First-principles data

[r²SCAN] AlIn2NP2 [No. 1], S_N (next to 4 In), 1 in 4 (remark: doubtful): energy of substitution = -1.47 eV
[r²SCAN] Ba3Fe2NbO9 [No. 164], Rh_Fe, 1 in 4: energy of substitution = 1.54 eV
[vdW-DF3-opt1] Ge7Sn5 [No. 115], In_Ge (site 4 of 4), 1 in 14: energy of substitution = 0.33 eV
[PBEsol] B2Co3Zr [No. 191], C_B, 1 in 12: energy of substitution = 1.11 eV
[PBEsol] CuO3Y [No. 57], S_O (next to 2 Cu), 1 in 24: energy of substitution = 2.15 eV
[r²SCAN] GaPt12Sn3 [No. 123], Pd_Pt (site 2 of 5), 1 in 24: energy of substitution = -0.23 eV
[PET-OMAD-S (machine-learned potential)] CaScTiPt2 [I-4m2], Ta substituting for Sc, 1 in 5: energy of substitution = 1.14 eV
[HSE06] Al6Mn [No. 63], Mo_Mn, 1 in 4 (remark: doubtful: it includes the strain energy of another functional's geometry): energy of substitution = -1.55 eV
[SevenNet-0 (machine-learned potential)] In2S3 [R-3c], Te substituting for In, 1 in 16: energy of substitution = 1.75 eV
[r²SCAN+rVV10] spinel Ga2O4Zn, C_Zn, 1 in 4: energy of substitution = 6.52 eV
[HSE06] BiMo6Se8 [No. 148], S_Se (4-fold site), 1 in 16 (remark: doubtful: it includes the strain energy of another functional's geometry): energy of substitution = -0.25 eV
[PBEsol] IrGe2 [Fm-3m], Sb substituting for Ge, 1 in 16: energy of substitution = 0.28 eV
[WC] AuGaS2 [No. 166], N_S, 1 in 14 (remark: doubtful: it includes the strain energy of another functional's geometry): energy of substitution = 1.96 eV
[HSE06] YMnPt6 [P4/mmm], Ag substituting for Pt (next to 4 Mn and 8 Pt), 1 in 24: energy of substitution = 0.77 eV
[r²SCAN] As4Ga5InSb2 [No. 25], Zn_Ga (site 3 of 5), 1 in 10: energy of substitution = 0.43 eV
[r²SCAN] K3Nb2O9Zr [No. 164], Ta_Nb, 1 in 6 (remark: doubtful: two programs disagree under PBEsol): energy of substitution = -0.79 eV